Calculated properties

When a Ga dangling bond (backed by three N) near the interface of SiO2 on the polar faces of GaN (0.7 Å into the GaN from interface 1, the Ga face, (0001), of GaN against SiO2, total charge 0, reaction: among the atoms of Ga-H + H2O, a step that breaks Ga-H and O-H and forms Ga-O, Ga-H and H-H) is calculated with r²SCAN+rVV10 (remark: one path at one site in one model; a more direct path may be much lower; not checked against measurements), the E_a (forward) is 0.97 eV and the reverse reaction barrier is 0.05 eV.
We ran LAK on r²SCAN geometries on an O atom (bonded to 1 Ga and 2 Zn; 2.90 Å from the defect) at interstitial H (charge +1; as a hydroxyl; nearest metals Zn at 2.3 Å, Ga at 2.5 Å, Ga at 2.6 Å, Zn at 2.7 Å and Ga at 3.1 Å) in amorphous multicomponent oxide with In, Ga and Zn cations in a mole ratio of 1:3:6 (remark: such values missed their lab check; a learned potential made the glass) and found that its ¹⁷O C_Q is 4.24 MHz.
We ran TASK on the Ga_Si defect near the interface of Si₃N₄ with the polar faces of Al₀.₂₅Ga₀.₇₅N (1.7 Å on the a-Si₃N₄ side of interface 1, Al₀.₂₅Ga₀.₇₅N(0001) metal face, site bonded to 4 N atoms) (remark: one site in one model; involves a charge at which the stack's own anions bond to each other; the same calculation in HSE06 missed its lab check) and found that its U_eff (q = 0) is 0.73 eV.
We ran transition-state theory on r²SCAN+rVV10 with PBEsol's prefactor on one Zn adatom at the triangular-microfaceted B step of the Hf(0001) surface (remark: this method missed its lab check on barriers; the slab's magnetism may be an artefact) and found that its per-path rate constant for interlayer hopping down the step at 25 °C is 1.7 s⁻¹, its per-path rate constant for interlayer hopping down the step at 100 °C is 490 s⁻¹, its per-path rate constant for interlayer hopping down the step at 250 °C is 310000 s⁻¹ and its per-path rate constant for interlayer hopping down the step at 400 °C is 1.1e+07 s⁻¹.
We ran rev-vdW-DF2 on CH₃CCC(CH₃)O* → CH₃CCCCH₃* + O* on Co/Si-terminated CoSi₂(110) (remark: this method missed its lab check; the saddle has no imaginary mode on a rigid slab) and found that its forward activation barrier from the adsorbed reactant is 0.74 eV and its TS energy vs. gas-phase reactant is -2.37 eV.
We ran PBEsol at r²SCAN's lattice on Zn on Ga's site next to interstitial Be in wurtzite GaN [P63mc] (charge +1, Cs symmetry) and found that its mean separation of the defect's beryllium atom from 2 neighbouring nitrogen atoms is 1.663 Å.
When the band of the Si-O stretch of O bonded to two Al and Si (one mode per cell) at the reacting site before the step O-H* + O-SiMe2(NMe2)* → (O)2SiMe2* + HNMe2 (earlier: SiMe2(NMe2)2 binds at O-H and loses NMe2 as HNMe2) on OH-terminated α-Al₂O₃(0001) with 15.3 bridging OH nm⁻² (in-plane cell area of 1.4 nm²) is calculated with rev-vdW-DF2 (remark: not checked against measurements), the out-of-plane IR intensity per cell is 160 km/mol.
When outward diffusion of F at the stepped Rh(211) surface (1.4 F atoms/nm², from its most stable site 2.15 to 4.3 Å deep to that up to 2.15 Å deep) is calculated with BEEF-vdW on rescaled rev-vdW-DF2 geometries (remark: not checked against measurements; metastable, as a structure with a displaced host atom lies lower; the saddle leads to a state with a displaced host atom; not the effective barrier, as the route passes a lower minimum that would trap the atom), the E_TS − E_IS without zero-point energy is 0.13 eV.
We ran ωB97X-D3(BJ) on the gas-phase reaction of ScBr₃ with (CH₃)₃CNH₂ to form Sc((CH₃)₃CNH)Br₂ by proton transfer and HBr elimination and found that its 298 K reaction entropy at 1 bar is -24.7 J/(mol K) and its ZPE contribution to the enthalpy of reaction is -15.0 kJ mol⁻¹.
We ran DFT (r2SCAN) on a Zn atom (bonded to 4 O; 3.02 Å from the defect) at interstitial H (charge -1; as a hydroxyl; nearest metals Ga at 2.4 Å, Ga at 2.5 Å, Ga at 2.5 Å, Ga at 2.7 Å and Ga at 2.9 Å) in a-Ga-Zn-O (cation ratio Ga:Zn = 5:1) (remark: such values missed their lab check; a learned potential made the glass; metals trap two of the electrons; includes a lasting rearrangement of the glass) and found that its ⁶⁷Zn NQCC (C_Q) is -13.8 MHz and its asymmetry η_Q of the quadrupole coupling tensor is 0.71.
When a Co-for-Al substitution in wurtzite aluminum nitride [#186] (charge -1, spin 3/2, about C3v symmetry, nucleus: Co with 4 N at 2.02 to 2.03 Å, part of the defect and with the most spin) is calculated with PBEsol on HSE06 geometries (remark: not checked against measurements), the ⁵⁹Co nuclear quadrupole coupling constant is -10.9 MHz.
When the reaction P-O + H2S → P-SH + H-O of one molecule with one P-O bond in BPSG dielectric containing three boron and two phosphorus atoms per 14 silicon atoms (represented by Si₂₈B₆P₄O₇₅) (at one 1.58 Å bond of the attacked PO4 unit, selected for low transition-state energy, the leaving O bridging 1 P and 1 Si at an angle of 131°) is calculated with r²SCAN on r²SCAN+rVV10 geometries (remark: not checked against measurements; the glass is a bond-switching model), the insertion energy of the intact molecule from the gas phase to a site beside the bond in the empty glass is -0.19 eV.